{"formula": "RuIr(11-20)", "sg": "R-3m, #166", "case": "t_film = 4.0 Å", "xc": "GGA-PBEsol", "surface energy per unit area [J/m2]": 3.30}
{"formula": "Sc2AlN3(001)", "sg": "C2/m, #12", "case": "t_film = 11.8 Å", "xc": "GGA-PBE", "surface energy per unit area [J/m2]": 1.89}
{"formula": "GeSb2Te4(10-11)", "sg": "R-3m, #166", "case": "t_film = 7.3 Å", "xc": "PBE+rVV10L", "remark": "doubtful: it includes the strain energy of another functional's geometry", "surface energy per unit area [J/m2]": 0.39}
{"formula": "Li2GeO3(100)", "sg": "Cmc21, #36", "case": "t_film = 14.4 Å", "xc": "GGA-PBE", "remark": "doubtful: it includes the strain energy of another functional's geometry", "surface energy per unit area [J/m2]": 0.53}
{"formula": "PdSi(001)", "sg": "P213, #198", "case": "t_film = 7.3 Å", "xc": "GGA-PBEsol", "remark": "doubtful: it includes the strain energy of another functional's geometry", "surface energy per unit area [J/m2]": 0.83}
{"formula": "Co2Ni2Cu(001)", "sg": "Immm, #71", "case": "t_film = 6.2 Å", "xc": "EAM (force field)", "surface energy per unit area [J/m2]": 2.29}
{"formula": "FeSb(11-20)", "sg": "P63/mmc, #194", "case": "t_film = 8.0 Å", "xc": "GGA-PBEsol", "remark": "doubtful: it includes the strain energy of another functional's geometry", "surface energy per unit area [J/m2]": 1.47}
{"formula": "ordered In0.5Ga0.25Al0.25N(11-20)", "sg": "P3m1, #156", "case": "t_film = 5.1 Å", "xc": "CHGNet 0.3.0 (machine-learned potential)", "surface energy per unit area [J/m2]": 0.82}